First-principles data

Within HSE06, NH4NO3 (Cmm2) is found to have a theoretical E_g^dir of 5.26 eV.
Hf2SnN MAX phase was studied in phonons alone in r²SCAN, at 300 K, where its electronic mean free path ℓ at room temperature calculated with r²SCAN equals 6.9 nm.
Within HSE06, Hg2ICl (I4mm) is found to have a theoretical VBM–CBM gap of 2.7 eV.
Rb3GaTe3 (P6_3/m) was studied in r²SCAN, where its magnetization M equals 0.0 μ_B/atom.